First-principles data

A (110)-oriented slab of Ag2LiGe (≈9-Å-thick layer) was studied in SCAN, where its DOS near EF (about ±0.2 eV) equals 0.307 states/eV per atom.
Se at the I position (Se_I) in demicheleite-(I) (BiSI) in No. 62 (substitution level 1/8) was studied in r2SCAN+D3(BJ), where its lattice parameter along the a axis equals 8.574 Å, its b equals 4.169 Å, its cell parameter along the c axis equals 10.28 Å, its average bond length at the dopant site (2 nearest neighbors) equals 2.932 Å and its relative change in mean atomic volume equals -1.540 %.
A (001) slab of tetragonal Cu3PdAs2 in No. 115 (film thickness 5.9 Å) was studied in LDA, where its calculated Eg equals 0.00 eV.
Te at the P position (Te_P) (next to 1 Al and 3 Ga) in trigonal AlGa2P2As in No. 156 (substitution level 1/8) was studied in r2SCAN, where its lattice parameter along the a axis equals 3.971 Å, its cell parameter along the c axis equals 9.620 Å, its average bond length at the dopant site (4 nearest neighbors) equals 2.670 Å and its relative change in mean atomic volume equals 3.744 %.